DFT results

Crystal, Case, Functional, Remark, Result
clean Cu(100), "surface Cu atom (bonded to 8 Cu, and to Ru of the adsorbate; level with the adsorbate-free surface's top heavy atom; one of 3 alike) beside intact adsorbed Ru(EtCp)2, coverage 0.99 × 10¹⁴ cm⁻²", RPBE ΔSCF on r2SCAN+rVV10 geometries, "its lab check passed, but had no case like this; partly dissociated, with a bond stretched by over 18%", "Cu 2p3/2 binding energy (referenced to the Fermi level, calibrated to one measured line) 932.50 eV; ΔBE(Cu 2p3/2) vs. the substrate peak -0.31 eV"
H-terminated Si(100)-(2×1) (one H per dimer atom), "Cu atom (in C5HCuF6O2; bonded to 2 O, and to 3 Si of the surface) of the adsorbed product of the step Si-H* + Cu(hfac)2 → Si-Cu(hfac)* + Hhfac, coverage 0.85 × 10¹⁴ cm⁻²", PBEsol ΔSCF on r2SCAN+rVV10 geometries, "its lab check passed, but had no case like this; its calibration, in a metal, may not carry over; the product may have lower forms; less sure for a transition metal in a compound", "Cu 2p3/2 core ionization energy (relative to the vacuum level of the surface with no adsorbate, calibrated using one experimental peak) 937.56 eV"
Cu2O(111) (clean surface), "surface Cu atom (bonded to O, and to O of the adsorbate; 0.6 Å below the adsorbate-free surface's top heavy atom) beside intact adsorbed MeOH, coverage 0.81 × 10¹⁴ cm⁻²", PBEsol ΔSCF on r2SCAN+rVV10 geometries, "its lab check passed, but had no case like this; another termination may be more stable; the surface is metastable, as it has a lower form; includes a rearrangement of the slab; its calibration, in a metal, may not carry over; less sure for a transition metal in a compound", "Cu 2p3/2 core ionization energy (relative to the vacuum level of the surface with no adsorbate, calibrated using one experimental peak) 937.68 eV"
bare Rh(111), "Cu atom (in C5H7CuO2; bonded to 2 O, and to 3 Rh of the surface) of the adsorbed product of the step Cu(acac)2 → Cu(acac)* + acac*, coverage 1.01 per nm²", RPBE ΔSCF on r2SCAN+rVV10 geometries, "its lab check passed, but had no case like this; its calibration, in a metal, may not carry over; the product may have lower forms; less sure for a transition metal in a compound", "Cu 2p3/2 binding energy (referenced to the Fermi level, calibrated to one measured line) 931.57 eV"